Computed values

HSE06 predicts that Ta6AgAu (P4/mmm) (periodic 1/1 multilayer) (remark: doubtful: it includes the strain energy of another functional's geometry) has a formation energy of 0.1 eV/atom.